DFT results

We ran r2SCAN meta-GGA on LaNi9Si2 [I41/amd] and found that its ΔH$_f$ is -0.43 eV per atom.
We ran HSE06 hybrid DFT on Ba2LaTaO6 [Fm-3m] and found that its calculated bandgap is 4.97 eV.
When LiB3CO3 [C2] is calculated with r2SCAN meta-GGA, the ΔH$_f$ is -1.74 eV per atom.
When Co$_2$NbScSb$_2$ [I$\bar{4}$2d, No. 122] is calculated with DFT (PBE), the ΔH$_f$ is -0.63 eV per atom.
When Be$_2$Y$_3$LaO$_8$ [P2$_1$, No. 4] is calculated with r2SCAN meta-GGA, the calculated bandgap is 4.86 eV.
When Ga$_5$Dy$_7$Ba$_{18}$O$_{36}$ [P321, No. 150] is calculated with HSE06 hybrid DFT, the ΔH$_f$ is -2.77 eV per atom.
We ran r2SCAN meta-GGA on Bi$_2$PtRh$_3$Sb$_2$ [Pm, No. 6] (NM calculation) and found that its ΔH$_f$ is -0.36 eV per atom.
When Rh$_2$BaB$_2$ [I4/mmm, No. 139] is calculated with DFT (PBE), the ΔH$_f$ is -0.49 eV per atom.
When CoThI6 [P-31c] is calculated with r2SCAN+U+rVV10, the ΔH$_f$ is -0.94 eV per atom.
When Rh2Sb [Fm-3m] is calculated with DFT (PBEsol), the resistivity ρ at 300 K is 5.2 μΩ cm.
We ran DFT (PBE) on CsTl4F5 [P4/n] and found that its density is 6.73 g/cc, its energy relative to competing phases is 5 meV/atom and its E$_{coh}$ is 3.36 eV per atom.
When PdFeF$_5$ [C2, No. 5] is calculated with r2SCAN+U, the volume per atom is 12.9 Å³ per atom.